Within r2SCAN meta-GGA, the (103) Fe₃MnV₄ surface [P4/mmm] is found to have a surface energy of 2.69 J/m2.